Within DFT-PBE, HfZrN2 in P-6m2 is found to have an energy of formation of -1.72 eV per atom.

Within PBE+D3(BJ), AlBNP in P-6m2 (-0.8% biaxial strain in the (0001) plane) is found to have an energy relative to the unstrained cell of 3.502 meV/atom and a mean in-plane stress, positive in tension of -5.000 GPa.

Within rVV10, WMoTe<sub>4</sub> in C2/m is found to have a lattice constant a of 29.17 Å, a lattice constant b of 3.599 Å, a lattice constant c of 6.233 Å, a density of 8.210 g/cm³, a mean distance to the nearest neighbour of 2.765 Å and a β of the conventional cell of 102.3 °.

NaNi3B in P6/mmm was studied in DFT-PBE, where its largest spin moment on one atom equals 0.000 μB.